r²SCAN+rVV10 gives calcium yttrium telluride (Ca<sub>2</sub>Y<sub>2</sub>Te<sub>5</sub>) (P-3m1) a ΔH<sub>f</sub> of -1.75 eV/atom.
DFT (r2SCAN) predicts that lithium copper arsenide (Li<sub>3</sub>Cu<sub>2</sub>As<sub>2</sub>) (R-3m) has a ΔH<sub>f</sub> of -0.49 eV/atom.
DFT (r2SCAN) predicts that Li<sub>3</sub>BO<sub>3</sub> (lithium orthoborate) (P-1) has a ΔH<sub>f</sub> of -2.39 eV/atom.
DFT (r2SCAN) predicts that Fe3NiB2 (Fmm2) has a ΔH<sub>f</sub> of -0.23 eV/atom.
r²SCAN+rVV10 gives ZnAl<sub>2</sub>Te<sub>4</sub> (zinc aluminum telluride) (Pc) a ΔH<sub>f</sub> of -0.55 eV/atom.
DFT (r2SCAN) predicts that TlCoO3 (Pnma) has a ΔH<sub>f</sub> of -0.97 eV/atom.
DFT (r2SCAN) gives copper tungsten selenide (CuW<sub>3</sub>Se<sub>6</sub>) (Cmc2<sub>1</sub>) a ΔH<sub>f</sub> of -0.36 eV/atom.
rev-vdW-DF2 gives LiClO<sub>4</sub> (lithium perchlorate) (Cmcm) a ΔH<sub>f</sub> of -0.63 eV/atom. Measurements on LiClO4 (Pnma) find a formation enthalpy of -380.74 kJ/mol (298.15 K).
DFT (r2SCAN) predicts that Ca<sub>2</sub>HgTeO<sub>6</sub> (P2<sub>1</sub>) (NSP calculation) has a ΔH<sub>f</sub> of -1.98 eV/atom.
r²SCAN+rVV10 predicts that BaFeS2 (C2/c) has a ΔH<sub>f</sub> of -1.51 eV/atom.
r²SCAN+U gives CoMn(BO<sub>3</sub>)<sub>2</sub> (R-3) a ΔH<sub>f</sub> of -2.16 eV/atom.
HSEsol gives Ba<sub>2</sub>SrTeO<sub>6</sub> (C2/m) a ΔH<sub>f</sub> of -2.48 eV/atom.
DFT (r2SCAN) gives cesium iron oxide (CsFeO<sub>2</sub>) (P4<sub>1</sub>2<sub>1</sub>2) a ΔH<sub>f</sub> of -1.79 eV/atom.
DFT-PBE predicts that lanthanum gold germanide (LaAuGe) (P6<sub>3</sub>mc) has a ΔH<sub>f</sub> of -0.89 eV/atom.
r²SCAN+rVV10 predicts that cobalt vanadium oxide (CoVO<sub>3</sub>) (Pnma) has a ΔH<sub>f</sub> of -2.10 eV/atom.
DFT-PBE gives Nb3Mo2N6 (P-6m2) a ΔH<sub>f</sub> of -0.74 eV/atom.